{"compound": "IrPtAu2", "space_group": "P-6m2", "method": "r²SCAN", "mean density of states in a window of roughly ±0.2 eV centred on EF [states/eV per atom]": 1.150, "average Fermi velocity [10⁵ m/s]": 3.348}
{"compound": "AgZn", "space_group": "Fd-3m", "method": "LDA (VWN)", "mean density of states in a window of roughly ±0.2 eV centred on EF [states/eV per atom]": 0.245, "average Fermi velocity [10⁵ m/s]": 14.21}
{"compound": "MoReTe4 (molybdenum rhenium telluride)", "space_group": "P-6m2", "system": "pressure: 4.5 GPa", "method": "LDA", "mean density of states in a window of roughly ±0.2 eV centred on EF [states/eV per atom]": 0.561, "highest spin magnetic moment among all atomic sites [Bohr magnetons]": 0.000}
{"compound": "TaNbC2 (tantalum niobium carbide)", "space_group": "Imma", "method": "PBE", "remark": "doubtful", "mean density of states in a window of roughly ±0.4 eV centred on EF [states/eV per atom]": 0.341}
{"compound": "MoSn", "space_group": "P63mc", "method": "MACE-MPA-0 (machine-learned potential)", "volume [Å³ per atom]": 22.0}
{"compound": "intermetallic Ag3Pd3Sn2", "space_group": "Pmm2", "method": "SCAN", "mean density of states in a window of roughly ±0.2 eV centred on EF [states/eV per atom]": 0.387}
{"compound": "SnPbGe3SiN8", "space_group": "Pm", "method": "PBE", "remark": "doubtful", "hole eff. mass (directional harmonic avg.) [m0]": 1.507}
{"compound": "Pb2GaVO6", "space_group": "P4/mmm", "system": "at 8 GPa", "method": "PET-MAD-S 1.6 (machine-learned potential)", "volume [Å³ per atom]": 11.2}
{"compound": "ScZnInO4 (scandium zinc indium oxide)", "space_group": "R3m", "method": "r²SCAN+rVV10", "volume [Å³ per atom]": 12.5}
{"compound": "In6AlAs4Sb3", "space_group": "Imm2", "system": "under biaxial strain of +0.5% in the (001) plane", "method": "PBE+D3(BJ)", "energy difference ΔE with respect to the unstrained lattice [meV atom⁻¹]": 0.313, "average in-plane normal stress (+ tensile, − compressive) [GPa]": 0.326}
{"compound": "ScSbSe3", "space_group": "R3m", "method": "LDA", "hole eff. mass (directional harmonic avg.) [m0]": 0.619, "Hill-averaged shear modulus GH [GPa]": 27.23, "Young's modulus (Voigt–Reuss–Hill average) [GPa]": 67.59, "single-crystal elastic constant C11 [GPa]": 98.61, "single-crystal elastic constant C12 [GPa]": 29.48}
{"compound": "RuCoIrTiSi8", "space_group": "Pmm2", "method": "RPBE", "computed energy band gap [eV]": 0.00}